Calculated properties

SrReO<sub>4</sub> (space group Cmcm) by r²SCAN → density 6.83 g/cm³, energy above competing phases 30 meV/atom, cohesive energy 5.79 eV/atom, states at Fermi level 0.25 per eV per atom
LuHfTaN<sub>4</sub> (space group P2<sub>1</sub>/c) by r²SCAN → density 11.72 g/cm³, energy above competing phases -27 meV/atom, cohesive energy 7.13 eV/atom